Calculated properties

formula; case; functional; remark; (-1/-2) charge transition level above the VBM of InP [eV]; (-2/-3) charge transition level above the VBM of InP [eV]
In vacancy near the interface of Al2O3 on In-terminated InP(001); 1.2 Å into the InP from interface 1, the upper cation-terminated (001) face of InP against Al2O3, at a site bonded to 2 O + 2 P; TASK; "one site in one model; a metastable level in HSE06; the same calculation in HSE06 missed its lab check"; 1.56; 1.51